DFT results

Calculations on HfN3Ti2 (P-3m1) (-1.5% uniaxial deformation along [0001]) with DFT (PBEsol) yield a mean density of states in a window of roughly ±0.2 eV centred on E_F of 0.345 states/eV per atom, an elastic strain energy of 2.730 meV atom⁻¹ and an axial stress under uniaxial loading (tensile positive) of -5.782 GPa.
Calculations on N3NbTiV (P3m1) with BLYP yield a mean density of states in a window of roughly ±0.2 eV centred on E_F of 0.578 states/eV per atom.
Calculations on Nb2O6PbSr (I-42m) with RPBE yield a mean density of states in a window of roughly ±0.2 eV centred on E_F of 0.339 states/eV per atom.
With DFT (PBE), we obtain for GeOS4Ti3 (P-6m2) a mean density of states in a window of roughly ±0.2 eV centred on E_F of 0.694 states/eV per atom.
With revPBE, we obtain for Ag2Al2CuIr (P-4m2) (remark: doubtful) a mean density of states in a window of roughly ±0.2 eV centred on E_F of 0.358 states/eV per atom.
Calculations on WP2 (C2/m) with AM05 yield a mean density of states in a window of roughly ±0.2 eV centred on E_F of 0.286 states/eV per atom.
Calculations on Au3IKN (P3m1) with DFT (PBEsol) (remark: doubtful) yield a mean density of states in a window of roughly ±0.2 eV centred on E_F of 0.058 states/eV per atom.
With DFT (PBEsol), we obtain for CuZn (Pm-3m) (on the lattice of AuZn) a mean density of states in a window of roughly ±0.2 eV centred on E_F of 0.279 states/eV per atom, a Fermi velocity averaged over the Fermi surface of 13.14 10⁵ m/s, a Drude ħω_p (rms average over x, y and z) of 9.080 eV and a (ρλ)_avg over directions of 7.899 10⁻¹⁶ Ω m².
With DFT (PBE), we obtain for Sr2VNbO6 (P4/mmm) (-2.25% biaxial strain in the (001) plane, other dimensions held) a mean density of states in a window of roughly ±0.2 eV centred on E_F of 0.307 states/eV per atom, a near-E_F spin polarization of 44.00 %, a largest local spin magnetic moment μ_spin of 1.073 μ_B, an elastic strain energy of 16.00 meV atom⁻¹ and a mean in-plane normal stress in the tension-positive convention of -9.248 GPa.
Calculations on N4NbTa2Ti (P2/m) (under 6 GPa) with DFT (PBEsol) yield a mean density of states in a window of roughly ±0.2 eV centred on E_F of 0.421 states/eV per atom.
With PBE+D3(BJ), we obtain for NbS4W (P-6m2) (biaxially strained by +3% in the (0001) plane) a mean density of states in a window of roughly ±0.2 eV centred on E_F of 0.464 states/eV per atom, an elastic strain energy of 27.11 meV atom⁻¹ and a mean in-plane normal stress in the tension-positive convention of 7.371 GPa.
Calculations on Lu (P63/mmc) with DFT-LDA yield a mean density of states in a window of roughly ±0.2 eV centred on E_F of 1.604 states/eV per atom and a Fermi velocity averaged over the Fermi surface of 3.326 10⁵ m/s.
With r2SCAN meta-GGA, we obtain for CsCl-type RuSc a mean density of states in a window of roughly ±0.2 eV centred on E_F of 0.824 states/eV per atom and a Fermi velocity averaged over the Fermi surface of 5.660 10⁵ m/s.
Calculations on AuCu3-type ThSn3 (Pm-3m) (-1% biaxial strain in the (001) plane) with DFT (PBEsol) yield a mean density of states in a window of roughly ±0.2 eV centred on E_F of 0.725 states/eV per atom, an elastic strain energy of 1.103 meV atom⁻¹ and a mean in-plane normal stress in the tension-positive convention of -0.689 GPa.
Calculations on BiCuO3 (R-3c) with DFT (PBE) (remark: doubtful) yield a mean density of states in a window of roughly ±0.2 eV centred on E_F of 0.455 states/eV per atom.
With SCAN, we obtain for ZrTiGe2 (Pmmn) a mean density of states in a window of roughly ±0.2 eV centred on E_F of 0.375 states/eV per atom.